## ordered BeCdS0.5Te1.5 (Pmm2), at the lattice parameters of Be2Hg2STe3
HISS results
theoretical lowest direct bandgap: 2.285 eV

## Al2CaTe2Se2 (Pnc2)
PBE0 results
theoretical lowest direct bandgap: 3.564 eV